According to r²SCAN+rVV10, Al(SH)S (Pm) has a volume of 19.4 Å³ per atom. At the r²SCAN+rVV10 level, intermetallic BaSrZnGa (#160) shows an interband ε2 (3 eV) of 3.9 and an interband ε2 (5 eV) of 3.5. According to r²SCAN shifted to the HSE06 gap, Ba2GdAmO6 (Fm-3m) has a refractive index at long wavelengths of 2.10, an electronic permittivity of 4.40, a refractive index at 589 nm of 2.17, a Abbe number of 21, an onset of direct absorption at 1 per μm of 3.44 eV and a computed onset above band gap of 0.09 eV. At the r²SCAN+U level, CeGaSn2Cl8 (cerium gallium tin chloride) (#2) shows an electrons per atom (filled shells, Sn 5s) of 1.9, a band centre from the valence band top (filled shells, Sn 5s) of -4.92 eV, an electrons per atom (filled shells, Sn 5p) of 1.3, an electrons per atom (filled shells, Cl 3p) of 5.4 and a band centre from the valence band top (filled shells, Cl 3p) of -2.89 eV. According to DFT (r2SCAN), intermetallic TiRh5In4 (#123) has a resistivity times mean free path along worst axis of 20.4 ×10⁻¹⁶ Ω m². At the DFT (r2SCAN) level, TaVRu2 (P4/mmm) shows an interband ε2 (3 eV) of 32 and an interband ε2 (5 eV) of 14. According to DFT (r2SCAN), intermetallic SrCuZnGa (#160) has a formation energy of -0.29 eV per atom. According to DFT (r2SCAN), intermetallic ScPdAgAl (#216) has a unscreened plasma energy of free electrons of 5.02 eV, a lowest plasmon of 12.74 eV, a plasmonic quality −ε1/ε2 at 633 nm of 0.88, a sunlight absorbed by an opaque piece of 40 %, a daylight through a 10 nm film of 49 % and a mean interband ε2 from 800 to 2500 nm of 31. According to r²SCAN+U, CCl18LiW6 (#1) has an elastic constant (C24) of 0.8 GPa, an elastic constant (C25) of -0.1 GPa, an elastic constant (C26) of -0.3 GPa, an elastic constant (C34) of 0.5 GPa, an elastic constant (C35) of -1.0 GPa and an elastic constant (C36) of -0.2 GPa. According to DFT (r2SCAN), intermetallic Ba2Mg9In3 (#15) has a volume of 26.4 Å³ per atom. According to r²SCAN+rVV10, C10H20Br2GeS4 (#13) has a field gradient Vzz (Ge) of -5.37 ×10²¹ V/m², a field gradient's asymmetry (Ge) of 0.12, a quadrupole coupling size (Ge) of 25.5 MHz, a highest NQR line (Ge) of 4.24 MHz, a field gradient Vzz (Br) of 32.5 ×10²¹ V/m² and a field gradient's asymmetry (Br) of 0.04. According to DFT (r2SCAN), ZrTi6Sb6 (zirconium titanium antimonide) (#191) has a formation energy of -0.63 eV per atom. At the DFT (r2SCAN) level, Ti2PdIn (P4/mmm) shows a quadrupole coupling size (Pd) of 97.4 MHz, a highest NQR line (Pd) of 29.2 MHz, a field gradient Vzz (In) of -9.29 ×10²¹ V/m², a field gradient's asymmetry (In) of 0.00, a quadrupole coupling size (In) of 173 MHz and a highest NQR line (In) of 28.9 MHz. At the DFT (r2SCAN) level, Ti2Pt3Cu2 (C2/m) shows a mean Bader basin volume (Ti) of 9.0 Å³, a mean Bader basin volume (Pt) of 19.6 Å³ and a mean Bader basin volume (Cu) of 12.0 Å³. At the r²SCAN+rVV10 shifted to the HSE06 gap level, Na2SrOsCl8 (P2/m) shows a refractive index at 589 nm (along b) of 1.86, a refractive index at 589 nm (at 38° from a) of 1.86 and a refractive index at 589 nm (at 38° from c) of 2.01. At the DFT (r2SCAN) level, hexagonal La2O3 (P-3m1) shows a bulk over shear modulus of 2.86, a longitudinal sound speed of 5.21 km/s, a transverse sound speed of 2.55 km/s, a mean sound speed of 2.86 km/s, a Debye temperature of 335 K and a minimum lattice thermal conductivity of 0.89 W/(m K). Experiment gives it a Debye temperature of 433 K. At the DFT (r2SCAN) level, intermetallic Mg3PdPt2 (#123) shows a colour CIELAB (L*) of 83, a colour CIELAB (a*) of 4, a colour CIELAB (b*) of 2 and a colour CIELAB (C*) of 4. According to DFT (r2SCAN), N3SZr4 (#194) has a field gradient Vzz (S) of 4.42 ×10²¹ V/m², a field gradient's asymmetry (S) of 0.00, a quadrupole coupling size (S) of 7.41 MHz and a highest NQR line (S) of 3.71 MHz. At the r²SCAN + spin-orbit coupling level, InBrCl2 (P-1) shows a valence spin splitting of 0.00 meV, a valence spin splitting coefficient α of 0.00 eV Å, a conduction spin splitting of 0.00 meV and a conduction spin splitting coefficient α of 0.00 eV Å. According to DFT (r2SCAN), As2O4Sn (#14) has a distance to the next valence band of 0.24 eV. According to DFT (r2SCAN), MgNi2Sn2 (Pmmn) has a width of hyperbolic range of 0.00 eV and a mean interband ε2 from 800 to 2500 nm of 24. According to DFT (r2SCAN), intermetallic Mg2Cu3In3 (#193) has a field gradient Vzz (Mg) of -0.37 ×10²¹ V/m², a field gradient's asymmetry (Mg) of 0.00, a quadrupole coupling size (Mg) of 1.76 MHz, a highest NQR line (Mg) of 0.529 MHz, a field gradient Vzz (Cu) of 1.77 ×10²¹ V/m² and a field gradient's asymmetry (Cu) of 0.02. At the r²SCAN+U level, BiV5O10 (bismuth vanadium oxide) (#12) shows a mean Bader basin volume (Bi) of 24.4 Å³, a mean Bader basin volume (V) of 7.3 Å³ and a mean Bader basin volume (O) of 12.2 Å³. According to r²SCAN shifted to the HSE06 gap, Rb2Cd2Si2O7 (P-31m) has a refractive index at long wavelengths of 1.76, an electronic permittivity of 3.10, a refractive index at 589 nm of 1.78, a birefringence at long wavelengths of 0.011, a birefringence at 589 nm of 0.010 and a Abbe number of 52.